Formula; Space group; System; Method; Remark; Surface energy [J/m²]
Mg5Se4Te; I-4m2; (100) surface, 4.3 Å film; rVV10; -; 0.5
orthorhombic ordered HgSe0.5Te0.5; Pmn21, No. 31; (100) slab, 13.4-Å-thick slab; PBEsol+D3; doubtful: it includes the strain energy of another functional's geometry; 0.4
orthorhombic AlPdY; -; (001) slab, 3.8-Å-thick slab; r²SCAN; -; 1.3
tetragonal CuBO2; I-42d, No. 122; (110) slab, 9.1-Å-thick slab; r2SCAN+D3(BJ)-ATM; -; 0.7
K2NiF4-type RuSr2O4; -; (100) slab, 3.8-Å-thick slab; SevenNet-l3i5 (machine-learned potential); -; 0.8
cubic GaCoFeTi; F-43m, No. 216; (110) slab, 4.1-Å-thick slab; GGA-PBEsol; -; 2.4
double perovskite IrZnLa2O6; -; (010) slab, 8.6-Å-thick slab; r²SCAN; -; 1.4
orthorhombic InSc3Mg; Cmcm, No. 63; (110) slab, 9.1-Å-thick slab; BEEF-vdW; doubtful: it includes the strain energy of another functional's geometry; 1.3
trigonal MnBa3Sb2O6; P-3m1, No. 164; (10-10) slab, 15.0-Å-thick slab; r²SCAN; doubtful: this method may have relaxed the cell to another structure than the given one; 0.6
tetragonal SnAu8; I4/mmm, No. 139; (001) slab, 4.1-Å-thick slab; PET-OMat-S (machine-learned potential); -; 0.7
Hf2MnRh; P4/mmm; (110) surface, 4.5 Å film; PBEsol+SOC; -; 2.2
Ir3Rh3Pt; R-3; (0001) surface, 8.8 Å film; r2SCAN+SOC; doubtful: it includes the strain energy of another functional's geometry; 2.2
MoIrAl; Imma; (100) surface, 13.7 Å film; HSE; doubtful: it includes the strain energy of another functional's geometry; 1.9
hexagonal Ru3Cr; P63/mmc, No. 194; (0001) slab, 6.3-Å-thick slab; SevenNet-0 (machine-learned potential); -; 2.5
tetragonal ZnHfMg; P4/nmm, No. 129; (100) slab, 4.8-Å-thick slab; r²SCAN; -; 1.5
cubic HfPo; Fm-3m, No. 225; (001) slab, 5.9-Å-thick slab; r2SCAN+SOC; doubtful: it includes the strain energy of another functional's geometry; -0.7
Pb2Sn2HgS5; Cm; (010) surface, 6.2 Å film; LDA; doubtful: it includes the strain energy of another functional's geometry; 0.6
tetragonal FeVTa6; I4/mmm, No. 139; (100) slab, 8.9-Å-thick slab; r²SCAN; -; 2.6
Sr5Mg4Zn; P4/mmm; (101) surface, 15.9 Å film; HSE; doubtful: it includes the strain energy of another functional's geometry; 0.6
Rb2CrCl4; I4/mmm; (001) surface, 7.9 Å film; vdW-DF-cx; -; 0.2
orthorhombic CuMgCa; Pbcm, No. 57; (100) slab, 5.7-Å-thick slab; HSE; doubtful: it includes the strain energy of another functional's geometry; 0.6
tetragonal AlIn4PAs4; I-4m2, No. 119; (100) slab, 8.4-Å-thick slab; GGA-PBEsol; -; 0.6
Pd3Zn2Al2; R-3m; (0001) surface, 6.8 Å film; WC; doubtful: it includes the strain energy of another functional's geometry; 1.5
Ti4C; R-3m; (10-11) surface, 10.3 Å film; GGA-PBEsol; -; 2.3
tetragonal Sr4Ba3; I4/mmm, No. 139; (101) slab, 9.5-Å-thick slab; r²SCAN; -; 0.4
tetragonal Al4Ru5Ti; P4/mmm, No. 123; (110) slab, 8.5-Å-thick slab; HSE; doubtful: it includes the strain energy of another functional's geometry; 2.6
trigonal Ni7Ti5; P-3m1, No. 164; (10-10) slab, 4.1-Å-thick slab; GGA-PBEsol; -; 2.4
In2Te; Cmcm; (100) surface, 4.3 Å film; MACE-MPA-0 (machine-learned potential); -; 0.2
FeCo2Ni; R3m; (11-20) surface, 7.4 Å film; GGA-PBEsol; -; 2.8
rhombohedral Ga2Ir2Ta2Zr; R-3m, No. 166; (10-11) slab, 7.4-Å-thick slab; r2SCAN+SOC; doubtful: it includes the strain energy of another functional's geometry; 2.3
tetragonal AlAgMg2S4; I-42m, No. 121; (100) slab, 5.7-Å-thick slab; MACE-MPA-0 (machine-learned potential); -; 0.8
HfNi4P2; P42/mnm; (001) surface, 5.3 Å film; r2SCAN+rVV10; -; 2.5